Computed values

Task: estimate the LAK + Boltzmann transport with a constant mean free path result for MgNiGe (Pnma) (DFT-r2SCAN optimised structure, b<sub>0</sub> < a<sub>0</sub> < c<sub>0</sub>) (remark: not checked against measurements).
Answer: three-axis average of the transverse orbital MR at a field-mean free path product of 100 T nm 1.8 %, three-axis average of the transverse orbital MR at a field-mean free path product of 1000 T nm 40 %, longitudinal orbital magnetoresistance Δρ/ρ at Bℓ = 100 T nm, averaged over three axes 0.95 % and longitudinal orbital magnetoresistance Δρ/ρ at Bℓ = 1000 T nm, averaged over three axes 17 %

Task: estimate the r2SCAN + Boltzmann transport with a constant mean free path result for SrPt2As2 (P21/c) (r2SCAN structure, axes b < c < a) (remark: not checked against measurements).
Answer: three-axis average of the transverse orbital MR at a field-mean free path product of 100 T nm 5.4 %, three-axis average of the transverse orbital MR at a field-mean free path product of 1000 T nm 100 %, longitudinal orbital magnetoresistance Δρ/ρ at Bℓ = 100 T nm, averaged over three axes 2.9 % and longitudinal orbital magnetoresistance Δρ/ρ at Bℓ = 1000 T nm, averaged over three axes 37 %

Task: estimate the r2SCAN + spin-orbit coupling + Boltzmann transport with a constant mean free path result for CsHg<sub>2</sub> (Imma) (crystal structure from r²SCAN, cell edges a, b, c in order of increasing length) (remark: not checked against measurements).
Answer: three-axis average of the transverse orbital MR at a field-mean free path product of 100 T nm 1.9 %, three-axis average of the transverse orbital MR at a field-mean free path product of 1000 T nm 49 %, longitudinal orbital magnetoresistance Δρ/ρ at Bℓ = 100 T nm, averaged over three axes 1.1 % and longitudinal orbital magnetoresistance Δρ/ρ at Bℓ = 1000 T nm, averaged over three axes 24 %

Task: estimate the HSE06 + Boltzmann transport with a constant mean free path result for LaRh<sub>2</sub>Ge<sub>2</sub> (I4/mmm) (DFT-r2SCAN optimised crystal structure) (remark: not checked against measurements).
Answer: three-axis average of the transverse orbital MR at a field-mean free path product of 100 T nm 0.54 %, three-axis average of the transverse orbital MR at a field-mean free path product of 1000 T nm 16 %, longitudinal orbital magnetoresistance Δρ/ρ at Bℓ = 100 T nm, averaged over three axes 0.21 % and longitudinal orbital magnetoresistance Δρ/ρ at Bℓ = 1000 T nm, averaged over three axes 11 %

Task: estimate the r2SCAN + spin-orbit coupling + Boltzmann transport with a constant mean free path result for antiperovskite Ti<sub>3</sub>InC (DFT-r2SCAN optimised crystal structure) (remark: not checked against measurements).
Answer: three-axis average of the transverse orbital MR at a field-mean free path product of 100 T nm 0.23 %, three-axis average of the transverse orbital MR at a field-mean free path product of 1000 T nm 16 %, longitudinal orbital magnetoresistance Δρ/ρ at Bℓ = 100 T nm, averaged over three axes 0.020 % and longitudinal orbital magnetoresistance Δρ/ρ at Bℓ = 1000 T nm, averaged over three axes 0.81 %

Q: What does LAK + Boltzmann transport with a constant mean free path give for NbPdSi (Pnma) (r2SCAN structure, axes b < a < c) (remark: not checked against measurements)?
A: The three-axis average of the transverse orbital MR at a field-mean free path product of 100 T nm is 2.5 %, the three-axis average of the transverse orbital MR at a field-mean free path product of 1000 T nm is 64 %, the longitudinal orbital magnetoresistance Δρ/ρ at Bℓ = 100 T nm, averaged over three axes is 1.7 % and the longitudinal orbital magnetoresistance Δρ/ρ at Bℓ = 1000 T nm, averaged over three axes is 29 %.

Task: estimate the HSE06 + Boltzmann transport with a constant mean free path result for LuAuSi (P-6m2) (r2SCAN structure) (remark: not checked against measurements).
Answer: three-axis average of the transverse orbital MR at a field-mean free path product of 100 T nm 1.2 %, three-axis average of the transverse orbital MR at a field-mean free path product of 1000 T nm 76 %, longitudinal orbital magnetoresistance Δρ/ρ at Bℓ = 100 T nm, averaged over three axes 0.11 % and longitudinal orbital magnetoresistance Δρ/ρ at Bℓ = 1000 T nm, averaged over three axes 2.3 %

Task: estimate the LAK + Boltzmann transport with a constant mean free path result for LaNiBN (P4/nmm) (DFT-r2SCAN optimised crystal structure) (remark: not checked against measurements).
Answer: three-axis average of the transverse orbital MR at a field-mean free path product of 100 T nm 1.6 %, three-axis average of the transverse orbital MR at a field-mean free path product of 1000 T nm 35 %, longitudinal orbital magnetoresistance Δρ/ρ at Bℓ = 100 T nm, averaged over three axes 0.67 % and longitudinal orbital magnetoresistance Δρ/ρ at Bℓ = 1000 T nm, averaged over three axes 13 %

Task: estimate the r2SCAN + Boltzmann transport with a constant mean free path result for Ba2Cu3P4 (Ibam) (r2SCAN structure, axes c < a < b) (remark: not checked against measurements).
Answer: three-axis average of the transverse orbital MR at a field-mean free path product of 100 T nm 1.1 %, three-axis average of the transverse orbital MR at a field-mean free path product of 1000 T nm 26 %, longitudinal orbital magnetoresistance Δρ/ρ at Bℓ = 100 T nm, averaged over three axes 0.29 % and longitudinal orbital magnetoresistance Δρ/ρ at Bℓ = 1000 T nm, averaged over three axes 8.2 %

Q: What does PBEsol + Boltzmann transport with a constant mean free path give for NbBe12 (I4/mmm) (r2SCAN structure) (remark: not checked against measurements)?
A: The three-axis average of the transverse orbital MR at a field-mean free path product of 100 T nm is 2.5 %, the three-axis average of the transverse orbital MR at a field-mean free path product of 1000 T nm is 50 %, the longitudinal orbital magnetoresistance Δρ/ρ at Bℓ = 100 T nm, averaged over three axes is 1.3 % and the longitudinal orbital magnetoresistance Δρ/ρ at Bℓ = 1000 T nm, averaged over three axes is 25 %.

Q: What does HSE06 + Boltzmann transport with a constant mean free path give for Li<sub>4</sub>Sr<sub>3</sub>Sb<sub>4</sub> (Immm) (crystal structure from r²SCAN, cell edges a, b, c in order of increasing length) (remark: not checked against measurements; without dispersion, so weakly bound layers or chains may lie too far apart; its Fermi surface is small, so slight doping could change this greatly)?
A: The three-axis average of the transverse orbital MR at a field-mean free path product of 100 T nm is 3.4 %, the three-axis average of the transverse orbital MR at a field-mean free path product of 1000 T nm is 180 %, the longitudinal orbital magnetoresistance Δρ/ρ at Bℓ = 100 T nm, averaged over three axes is 0.42 % and the longitudinal orbital magnetoresistance Δρ/ρ at Bℓ = 1000 T nm, averaged over three axes is 2.5 %.

Task: estimate the LAK + Boltzmann transport with a constant mean free path result for La<sub>3</sub>Sn<sub>7</sub> (Cmmm) (DFT-r2SCAN optimised structure, a<sub>0</sub> < c<sub>0</sub> < b<sub>0</sub>) (remark: not checked against measurements).
Answer: three-axis average of the transverse orbital MR at a field-mean free path product of 100 T nm 7.5 %, three-axis average of the transverse orbital MR at a field-mean free path product of 1000 T nm 130 %, longitudinal orbital magnetoresistance Δρ/ρ at Bℓ = 100 T nm, averaged over three axes 3.8 % and longitudinal orbital magnetoresistance Δρ/ρ at Bℓ = 1000 T nm, averaged over three axes 44 %